Simulation summary

According to r2SCAN, the (110) surface of Ca2Pd2Sb (C2/c) (ending in half a plane of Ca over Pd) has an outward relaxation of surface Ca atoms relative to the slab center of -0.25 Å. According to r2SCAN, the (001) surface of Bi3 Nb1 O7 (C2221) (top layer Bi2O3, then O, from the bulk band edges) has an electron affinity of 2.44 eV. According to r2SCAN, the (110) surface of B1 Ba2 N3 Sr1 (P4/mmm) (top layer B1 Ba2 N3 Sr1, then B1 Ba2 N3 Sr1, from the bulk band edges) has an ionization energy of 2.26 eV. According to r2SCAN, the (114) surface of Ir1 Mo1 Ta6 (I4/mmm) (top layer Ir1 Mo1 Ta6, then Ir1 Mo1 Ta6) has an E_surf of 2.82 J/m². At the r²SCAN+rVV10 with HSE06 band edges level, the C_As defect in As1 P1 Rb2 Zn2 (P-6m2) (Δμ at the growth limit of lowest defect ΔH_f) shows a formation energy for E_F in the middle of the band gap of 2.60 eV. According to r2SCAN, the (100) surface of Bi2O2S (Pnnm) (ending in O over Bi and S) has an E_surf of 0.56 J/m². At the PBE0 level, P on Si's site next to interstitial H in α-quartz SiO2 (P3221) (remark: P_Si–H_i(+2) is lower with its parts further apart) shows a binding energy (positive if bound) for P_Si (q = +1) + H_i (q = +1) -> (P_Si-H_i) (q = +2) of -1.70 eV. According to HSE06, the Zn_Ge defect in kesterite Ag2ZnGeS4 (I-4) has a (+/0) donor level above the valence band of 0.24 eV, a (+/0) donor level below the conduction band of 1.92 eV, a (0/-) acceptor level above the valence band of 0.51 eV, a (0/-) acceptor level below the conduction band of 1.65 eV, a (-/2-) double acceptor level above the valence band of 0.94 eV and a (-/2-) double acceptor level below the conduction band of 1.22 eV. According to r²SCAN+rVV10 with HSE06 band edges, C on P's site in In4As3P (Pmm2) (in the growth that favours it most) has a formation energy for E_F in the middle of the band gap of 2.55 eV. According to DD-RSH-CAM, interstitial H in BaMgTe2 (Pnma) has a (+/-) transition level above the valence band of 1.07 eV and a (+/-) transition level below the conduction band of 1.20 eV. According to r2SCAN, the (011) surface of Cu4 Ge4 Nd3 (Immm) (top layer Nd, then Cu and Ge) has a mean tensile surface stress (τ_11 + τ_22)/2 of 1.1 N/m. At the HSE06 level, Zr_Al–Ga_Al in wurtzite AlN shows a net spin magnetic moment m_s at defect charge +1 of 0 Bohr magnetons and a net spin magnetic moment m_s at defect charge 0 of 1 Bohr magnetons. At the r²SCAN+rVV10 level, the (010) surface of Al1 C1 Cl4 Cu1 O1 (P-1) (top layer half a layer of Cl, then O, from the bulk band edges) shows an electron affinity of 3.09 eV. At the HSE06 level, the v_O defect in celsian-type BaAl2Ge2O8 (frac. coords [0.05, 0.12, 0.99], Wyckoff symbol 8f) (remark: further charges may be stable) shows a (2+/0) transition level above the valence band of 2.59 eV and a (2+/0) transition level below the conduction band of 3.33 eV. At the PBE0 level, Mg_Sc–Al_Sc in cubic Sc2O3 (remark: the host may rearrange around Al_Sc–Mg_Sc(+1)) shows a (+/0) donor level above the valence band of 0.99 eV. At the r²SCAN with HSE06 band edges level, the As_Ge defect in Ge1 Mg1 Sr1 (Pnma) (Δμ at the growth limit of lowest defect ΔH_f) (remark: further charges may be stable) shows a formation energy at the VBM for charge state +1 of 0.10 eV and a formation energy at the VBM for charge state 0 of 0.48 eV. At the r2SCAN level, the v_Al (q = 0) defect in Al2 Ge2 Sr1 (P-3m1) (Al-rich limit) shows a formation energy before relaxation of 2.45 eV. According to r²SCAN+rVV10, Bi2Se3 (R-3m) has a monolayer EA of 4.99 eV, a layer thickness between outermost atomic planes of 7.00 Å, a strain ε of the layer when freed from the bulk of -0.4 %, an interlayer distance in the bulk crystal of 9.78 Å and a closest interlayer contact distance of 3.69 Å. According to r²SCAN with HSE06 band edges, the S_Tl defect in B1 S3 Tl3 (P21/m) (4f position, fractional coordinates 0.28, 0.55, 0.67, optimal growth conditions for forming this defect) (remark: further charges may be stable) has a formation energy at the VBM for charge state +3 of 1.03 eV, a formation energy at the VBM for charge state +2 of 1.18 eV, a formation energy at the VBM for charge state +1 of 0.33 eV and a formation energy at the VBM for charge state 0 of 1.09 eV. According to r2SCAN, the (010) surface of FeB4 (Pnnm) (ending in half a plane of B over Fe) has an E_vac − E_F of 3.75 eV. At the r2SCAN level, the (105) surface of Ba3 F2 In2 O5 (I4/mmm) (top layer half a layer of BaIn2O2, then Ba) shows an empty surface state depth below E_C of 1.42 eV and a mean tensile surface stress (τ_11 + τ_22)/2 of 0.9 N/m. According to PBE0, Ta_Hf–Si_Hf in monoclinic HfO2 (remark: some electrons of Si_Hf–Ta_Hf(-3) may be the host's own; some electrons of Si_Hf(-2) may be the host's own) has a binding energy (positive if bound) for Si_Hf (q = -2) + Ta_Hf (q = -1) -> (Si_Hf-Ta_Hf) (q = -3) of -0.18 eV. At the HSE06 level, the (112) surface of Bi1 F1 Se2 Sr1 (P4/nmm) (top layer Se (out of SrSe), then Bi, half a layer of F, Se, Sr (out of SrSe) and SrSe, from the bulk band edges) shows an electron affinity of 4.33 eV. According to r²SCAN with HSE06 band edges, the Au_Ba defect in Au1 Ba1 F1 S1 (Cmme) (Δμ at the growth limit of lowest defect ΔH_f) (remark: further charges may be stable) has a formation energy at the VBM for charge state +1 of 3.03 eV, a formation energy at the VBM for charge state -1 of 2.30 eV, a formation energy at the VBM for charge state -2 of 4.32 eV and a formation energy at the VBM for charge state -3 of 6.55 eV.